Calculated properties

Nb₂Br₅Cl₃ (No. 8) by r2SCAN+D3(BJ)-ATM => mean electron mass 2.11 electron masses
MoVS₃Te (No. 6), sheet, 2 layers by PBE+D3(BJ) (remark: doubtful) => work function 5.73 eV